First-principles data

When a top Zr atom (originally bonded to 6 F) carrying 1 Cl (the surface has 1 F fewer) on β-ZrF<sub>4</sub> (100) surface (cell area 1.54 nm²) is calculated with r2SCAN+rVV10, the Bader partial charge on the zirconium atom is 2.79 e, the Zr atom outward displacement is 0.00 Å, the shortest surface bond of the Zr atom is 2.01 Å and the number of unbroken bonds between the Zr atom and the surface is 5.
We ran r2SCAN+rVV10 on a top Zr atom (originally bonded to 6 F) carrying 1 acac (the surface has 1 F fewer) on amorphous ZrF<sub>4</sub> (cell area 1.39 nm²) (remark: one site of one small amorphous model) and found that its Bader partial charge on the zirconium atom is 2.86 e, its Σq_Bader over the ligands is -0.52 e, its Zr atom outward displacement is -0.03 Å, its shortest surface bond of the Zr atom is 2.07 Å and its number of unbroken bonds between the Zr atom and the surface is 5.
We ran r2SCAN+rVV10 on a top Zr atom (originally bonded to already come out onto the surface, 6.4 Å from its site, and has 6 F) carrying 2 H (the surface has 2 F fewer) on m-ZrO<sub>2</sub>(-111) fluorinated to 18.0 F per nm² (with surface reconstruction, 1.33 nm² surface cell) (remark: includes a rearrangement of the surface; the surface has many rebuilt forms, and lower ones may exist; the surface is metastable, as it has a lower form) and found that its Bader partial charge on the zirconium atom is 2.69 e, its Σq_Bader over the ligands is -1.12 e, its Zr atom outward displacement is -2.78 Å, its shortest surface bond of the Zr atom is 2.03 Å and its number of unbroken bonds between the Zr atom and the surface is 5.